r2SCAN meta-GGA gives Ag2SnAsSe2S2 (space group P1) (2 + 2 superlattice) a mean separation ⟨d⟩ between sulfur and its 6 closest neighbors of 2.841 Å.